When ZrAs₂O₆F₂ (P3̄m1) is calculated with DD-RSH-CAM, the computed bandgap is 8.6 eV.
When Ag₂SnGeTe₄ (Fmm2) is calculated with HSE (remark: doubtful), the computed bandgap is 0.3 eV.
We ran HISS+SOC on RbKP₂F₈ (C2) (on the lattice of RbKAs2F8) and found that its computed bandgap is 6.9 eV.
When WPt₂ (Immm) (at 8 GPa) is calculated with HSE, the computed bandgap is 0.0 eV.
When Ti₂NiAg (Fm3̄m) is calculated with HSE, the computed bandgap is 0.0 eV.
When Ba₃ZnO₄ (R3̄c) is calculated with HSE12s, the computed bandgap is 3.6 eV.
We ran DD-RSH-CAM on MgHgSn₂P₄ (I4̄) (-0.8% uniaxial strain along [001]) and found that its computed bandgap is 1.3 eV.
When LiO₈ (C2) (-2.4% biaxial strain in the (001) plane) is calculated with HSEsol, the computed bandgap is 0.0 eV.
When Sc₂InGaO₆ (P3̄m1) (-3% uniaxial strain along [0001]) is calculated with HSE, the computed bandgap is 3.7 eV.
We ran HSE on Na₄SeS₃ (P3m1) and found that its computed bandgap is 2.1 eV.
We ran GW (G0W0 from PBEsol) on B2 CoFe (+2.4% biaxial strain in the (110) plane) and found that its computed bandgap is 0.0 eV. In experiments on unstrained CoFe (phase not stated), the band gap is 0 eV (metallic, no gap).
When Na₃TaSe₄ (I4̄2m) (at 3 GPa) is calculated with TASK, the computed bandgap is 3.3 eV.